Simulation summary

Q: What does HSE06 ΔSCF on r2SCAN+rVV10 geometries give for a surface Si atom (bonded to 3 Si, and to C of the adsorbate; 1.9 Å below the adsorbate-free surface's top heavy atom) beside reacted C2H4 (turned into C3H7 (with CH3 from the slab, on Si)) on CH₃/Si(111) (1 ML, atop) (coverage 0.87 per nm²) (remark: other products may be lower)?
A: The core-level Si 2p3/2 binding energy (from the vacuum level of the adsorbate-free surface, calibrated to one measured line) is 103.37 eV and the core-level Si 2p3/2 binding-energy shift (relative to the substrate's own line) is 0.23 eV.

Task: estimate the HSE06 ΔSCF on r2SCAN+rVV10 geometries result for a Si atom (bonded to 2 H and 2 I) of intact adsorbed SiH2I2 on bare β-Si3N4(0001) (coverage 0.67 per nm²) (remark: its lab check passed, but had no case like this; the surface is metastable, as it has a lower form; at best metastable, as a reacted form is lower).
Answer: core-level Si 2p3/2 binding energy (from the vacuum level of the adsorbate-free surface, calibrated to one measured line) 108.00 eV and core-level Si 2p3/2 binding-energy shift (relative to the substrate's own line) 1.19 eV

Q: What does PBEsol ΔSCF on r2SCAN+rVV10 geometries give for a Si atom (bonded to H and 3 N) of intact adsorbed SiH(NMe2)3 on pristine GaAs(110) (coverage 0.74 per nm²) (remark: its lab check passed, but had no case like this)?
A: The core-level Si 2p3/2 binding energy (from the vacuum level of the adsorbate-free surface, calibrated to one measured line) is 106.62 eV.

Task: estimate the PBEsol ΔSCF on r2SCAN+rVV10 geometries result for a Si atom (in H5Si2; bonded to 2 H and Si, and to O of the surface) of reacted Si2H6 (split into H5Si2 (on Hf and O) and H (on Hf)) on bare monoclinic HfO2(001) (coverage 0.95 per nm²) (remark: its lab check passed, but had no case like this; the surface is metastable, as it has a lower form; other products may be lower).
Answer: core-level Si 2p3/2 binding energy (from the vacuum level of the adsorbate-free surface, calibrated to one measured line) 106.98 eV

Task: estimate the PBEsol ΔSCF on r2SCAN+rVV10 geometries result for a surface Si atom (bonded to Si and 2 Ge, and to C of the adsorbate; 2.0 Å below the adsorbate-free surface's top heavy atom) beside reacted AlMe2Cl (split into CH3AlCl2 (with Cl from the slab, on Cl) and CH3 (on Si)) on Si₀.₅Ge₀.₅(100)-(2×1):Cl with one Cl per dimer atom (coverage 0.82 per nm²) (remark: its lab check passed, but had no case like this; one random arrangement of the alloy; other products may be lower).
Answer: core-level Si 2p3/2 binding energy (from the vacuum level of the adsorbate-free surface, calibrated to one measured line) 105.36 eV and core-level Si 2p3/2 binding-energy shift (relative to the substrate's own line) 0.00 eV

Q: What does PBEsol ΔSCF on r2SCAN+rVV10 geometries give for a surface Si atom (bonded to 3 O, and to O of the adsorbate; 1.4 Å below the adsorbate-free surface's top heavy atom) beside reacted atomic O (turned into HO2 (with OH from the slab, on Si)) on α-quartz SiO₂(10-10) bearing 7.6 vicinal Si-OH per nm² (coverage 0.76 per nm²) (remark: its lab check passed, but had no case like this; other products may be lower)?
A: The core-level Si 2p3/2 binding energy (from the vacuum level of the adsorbate-free surface, calibrated to one measured line) is 108.62 eV and the core-level Si 2p3/2 binding-energy shift (relative to the substrate's own line) is 0.09 eV.

Task: estimate the HSE06 ΔSCF on r2SCAN+rVV10 geometries result for a Si atom (in C3H9Si; bonded to 3 C, and to O of the surface) of reacted SiMe3Cl (split into C3H9Si (on Cu and O) and Cl (on Cu)) on pristine Cu₂O(111) (coverage 0.81 per nm²) (remark: its lab check passed, but had no case like this; another termination may be more stable; the surface is metastable, as it has a lower form; includes a rearrangement of the slab; other products may be lower).
Answer: core-level Si 2p3/2 binding energy (from the vacuum level of the adsorbate-free surface, calibrated to one measured line) 106.34 eV

Task: estimate the r2SCAN ΔSCF on r2SCAN+rVV10 geometries result for a Si atom (in H2ISi; bonded to 2 H and I, and to N of the surface) of reacted SiH2I2 (split into H2ISi (on Ga and N) and I (on Ga)) on pristine GaN(10-10) (coverage 1.01 per nm²) (remark: its lab check passed, but had no case like this; other products may be lower).
Answer: core-level Si 2p3/2 binding energy (from the vacuum level of the adsorbate-free surface, calibrated to one measured line) 106.47 eV

Q: What does PBEsol ΔSCF on r2SCAN+rVV10 geometries give for a Si atom (in SiH2; bonded to 2 H, and to 4 Mo of the surface) of reacted SiH3Cl (split into SiH2 (on Mo), H (on Mo) and Cl (on Mo)) on Mo(110) (clean surface) (coverage 0.89 per nm²) (remark: its lab check passed, but had no case like this; other products may be lower)?
A: The core-level Si 2p3/2 binding energy (from the Fermi level, calibrated to one measured line) is 99.29 eV.